Compound  System  Method  Remark  Switching barrier [meV per formula unit]
polar orthorhombic (Pca21) Hf0.5Zr0.5O2 with Ge on 6.25% of the cation sites and Ti on 6.25% of the cation sites  stress-free, one quasi-random Hf14Zr14Ge2Ti2O64 cell, lowest unconstrained path found for polarization reversal in 32 formula units  r²SCAN+rVV10  not checked against measurements; may be too low; the saddle is unconfirmed  7.6